Formula & Space group & Case & Functional & Remark & Result \\
\hline
amorphous InGaZnO4 with a surface OH density of 6.9 nm⁻² & - & band of the bend of OH bonded to Ga and In (mixed with the bend of OH bonded to two Zn; the 3rd highest in wavenumber of 3 such; 2 modes per cell) at the reacting site before the step O-H* + O-SiH2(NEt2)* → (O)2SiH2* + HNEt2 (earlier: SiH2(NEt2)2 binds at O-H and loses NEt2 as HNEt2), 1.2 nm² cell & r2SCAN+rVV10 & such values missed their lab check in r2SCAN+rVV10; one small patch, and a learned potential made the glass & intensity-weighted average harmonic wavenumber 759 cm^-1 \\
Ru(0001), with a quarter layer of O in hcp hollows (2×2) & - & band of the in-plane vibration of H bonded to three Ru (the lower in wavenumber of 2 such; 2 modes per cell) at the reacting site after the step H2 → H* + H* (H2 dissociates at a bond to H), 1.0 nm² cell & DFT-PBEsol & such values missed their lab check in r2SCAN+rVV10; the product may have lower forms & intensity-weighted average harmonic wavenumber 760 cm^-1 \\
(0001) face of beta-Si3N4 carrying 6.0 OH sites and 6.0 NH sites per nm² & - & band of the rock of CH3 bonded to Si (the highest in wavenumber of 3 such; 3 modes per cell) at the reacting site after the step O-H* + SiMe3(NMe2) → O-SiMe3* + HNMe2, 1.5 nm² cell & rev-vdW-DF2 & such values missed their lab check in r2SCAN+rVV10; the product may have lower forms & intensity-weighted average harmonic wavenumber 843 cm^-1 \\
hydroxylated α-Al2O3(0001) (15.3 bridging OH/nm²) & - & band of the symmetric N-C stretch of CH3 bonded to N (mixed with the bend of OH bonded to two Al; rock of CH3 bonded to N; one mode per cell) at the reacting site before the step O-H* + O-SiMe2(NMe2)* → (O)2SiMe2* + HNMe2 (earlier: SiMe2(NMe2)2 binds at O-H and loses NMe2 as HNMe2), 1.4 nm² cell & rev-vdW-DF2 & such values missed their lab check in r2SCAN+rVV10 & harmonic frequency ω 958 cm^-1 \\
α-cristobalite SiO2(101) surface with 4.9 single silanol groups per nm² & - & gain peak (mostly the O-H stretch of hydrogen-bonded OH bonded to Si) in the infrared difference spectrum (after less before, reacting groups only, field normal to the surface, 20 cm-1 line width) of the step O-HfCl3* + Me2NNH2 → O-HfCl2(NHNMe2)* + HCl (earlier: HfCl4 binds at O-H and loses Cl as HCl), 1.6 nm² cell & r2SCAN+rVV10 & such values missed their lab check in r2SCAN+rVV10; the product may have lower forms & harmonic frequency ω 3653 cm^-1 \\
hydroxylated monoclinic HfO2(-111), with 2.3 terminal OH and 2.3 bridging OH per nm² & - & gain peak (mostly the C-H stretch of CH bonded to two C and Hf; the higher in wavenumber of 2 such) in the infrared difference spectrum (after less before, reacting groups only, field normal to the surface, 20 cm-1 line width) of the step O-H* + HfCp2Cl2 → O-Hf(C5H5)2Cl* + HCl, 1.3 nm² cell & r2SCAN+rVV10 & such values missed their lab check in r2SCAN+rVV10; other bonds also changed, which the equation doesn't show; the product may have lower forms & harmonic frequency ω 3232 cm^-1 \\
clean Mo(110) surface & - & band of the bend of CH bonded to two C and O (mixed with the C-C stretch of CH3 bonded to C; the lower in wavenumber of 2 such; one mode per cell) at the reacting site after the step AlMe2(OiPr) → AlMe(OiPr)* + Me*, 1.1 nm² cell & rev-vdW-DF2 & such values missed their lab check in r2SCAN+rVV10; the product may have lower forms & harmonic frequency ω 1264 cm^-1 \\
monoclinic ZrO2 & P2_1/c & C substituting for O paired with Al substituting for Zr, charge +2, at a 3-fold site of O, C1 symmetry, local vibrational mode: the 2nd highest of 2, mainly a stretch of O-C & RPBE at r2SCAN's lattice & its lab check passed, but had no case like this & harmonic frequency ω 995 cm^-1 \\